Computed values

When monoclinic FrLiAg<sub>2</sub>S<sub>2</sub> (C2/m) is calculated with WC (remark: doubtful: it includes the strain energy of another functional's geometry), the enthalpy of mixing ΔH<sub>mix</sub> from the P-3m1 end members FrLi<sub>3</sub>S<sub>2</sub> and FrAg<sub>3</sub>S<sub>2</sub> is -20.85 meV per atom.
When monoclinic FrLi<sub>2</sub>AgS<sub>2</sub> (C2/m) is calculated with r2SCAN meta-GGA (remark: doubtful: the cell and its end members may not have kept one structure), the enthalpy of mixing ΔH<sub>mix</sub> from the P-3m1 end members FrLi<sub>3</sub>S<sub>2</sub> and FrAg<sub>3</sub>S<sub>2</sub> is -14.45 meV per atom.